DFT results

Sc2ZrZn8 in Immm by r2SCAN → average Sc Bader charge 1.47 e, average Zr Bader charge 1.40 e, average Zn Bader charge -0.54 e
SrCrN₃ in Cmcm, orthorhombic by r2SCAN → lightness in the CIE L*a*b* color space 73, CIELAB a* -4, CIE 1976 b* coordinate 4, chroma in the CIE L*a*b* colour space 6
RuGe in Pnma, orthorhombic by r2SCAN → Ru 4d electron count per atom (filled states) 7.4, Ru 4d-band center vs. EF (occupied states) -2.37 eV, Ge 4s electron count per atom (filled states) 1.3, Ge 4s-band center vs. EF (occupied states) -9.02 eV, Ge 4p electron count per atom (filled states) 2.6, Ge 4p-band center vs. EF (occupied states) -3.71 eV
C6H10EuN3O11P2 in C2/c by r2SCAN+rVV10 → G-modulus 14.6 GPa, Young's modulus E 37.9 GPa, Poisson coefficient 0.30, crystal density 2.48 g/cm3, inverse volume compressibility 30.5 GPa, universal anisotropy 3.9